Simulation summary

[r2SCAN+U] Ba2SrCr2O8 (P1): largest site-resolved magnetic moment = 0.77 Bohr magnetons, saturation magnetization = 0.12 T, magnetic energy difference ΔE = E_other − E_FM (lowest-energy other order) = 1 meV per magnetic atom
[r2SCAN+rVV10] PdNiCsF5 (Imma): calculated band-gap energy = 0.99 eV